With r²SCAN + spin-orbit coupling, we obtain for conduction electrons in SrIn2N2 [P6_3/mmc] (remark: The undoped crystal's own electrons and holes change the coefficient by 10 μV/K or more up to 10¹⁸ per cm³ at 900 K, and the second set's often at heavier doping and lower temperature too. Those values hang on the gap, and on giving electrons and holes the same relaxation time. r2SCAN usually makes a gap too narrow. HSE06 gives these bands a gap of 1.12 eV) a Seebeck coefficient S at T = 600 K and doping concentration 1e+18 cm⁻³ of -316 μV K⁻¹, a Seebeck coefficient S at T = 600 K and doping concentration 1e+19 cm⁻³ of -142 μV K⁻¹ and a Seebeck coefficient S at T = 600 K and doping concentration 1e+20 cm⁻³ of -42 μV K⁻¹.
Calculations on conduction electrons in CsNdS2 [R-3m] with r²SCAN + spin-orbit coupling yield a Seebeck coefficient S at T = 600 K and doping concentration 1e+18 cm⁻³ of -612 μV K⁻¹, a Seebeck coefficient S at T = 600 K and doping concentration 1e+19 cm⁻³ of -414 μV K⁻¹, a Seebeck coefficient S at T = 600 K and doping concentration 1e+20 cm⁻³ of -223 μV K⁻¹ and a Seebeck coefficient S at T = 600 K and doping concentration 1e+21 cm⁻³ of -75 μV K⁻¹.